DFT results

According to r2SCAN+rVV10, the (101) surface of calcium lanthanum tin nitride Ca2LaSnN (space group P4/mmm) has a work function of 1.96 eV. At the HSE level, double perovskite NiSr2TeO6 (space group C2/m) shows a largest atomic moment of 1.73 μB, a magnetisation of 0.00 T and a lead of parallel spins over the best other order of -17 meV per magnetic atom. At the r2SCAN+rVV10 level, calcite-type GaBO3 shows a bulk modulus of 221 GPa. At the r2SCAN, against HSE06's band edges level, aluminum at an interstitial site in alpha-TiY2O5 shows a defect's acceptor level, above the valence-band top of 4.66 eV and a defect's deepest level, from the nearer band edge of 1.51 eV. At the r²SCAN level, intermetallic MnAg20Au15 (space group Pmm2) shows a volume of 17.3 Å³ per atom. At the r²SCAN level, the barium copper oxide BaCu3O4 (space group Cmmm) shows an energy of formation of -1.31 eV per atom. At the r²SCAN level, intermetallic TiMnFe4 (space group F-43m) shows a volume of 12.9 Å³ per atom. At the r²SCAN level, the zinc manganese hafnium oxide Zn16MnHf15O48 (space group R3) shows an energy of formation of -2.80 eV per atom.